Calculated properties

formula	case	theory	remark	result
an O vacancy with added N near the interface of amorphous Al2O3 on amorphous InGaZn4O7	1.0 Å into the amorphous InGaZn4O7 from interface 1	DFT (r2SCAN)	one site in one model; the glass itself may hold the carrier; a nearby site is lower; a lower state of another sort isn't counted; includes a wider rearrangement of the stack; an unsure charge correction; the same calculation in HSE06 missed its lab check	transition level above valence band of amorphous InGaZn4O7 (+5/+2) 0.05 eV
extra F atom at an interstitial site near the amorphous HfO2/amorphous InGaZn4O7 interface	4.6 Å into the amorphous HfO2 from interface 1, bonded to 2 Hf at charge +1, bonded to 3 Hf at charge -1	HISS	one site in one model; a metastable level in HSE06; includes a wider rearrangement of the stack; involves a charge at which the stack's own anions bond to each other; its depth differs with its charge; the same calculation in HSE06 missed its lab check	transition level above valence band of amorphous InGaZn4O7 (+1/0) 2.12 eV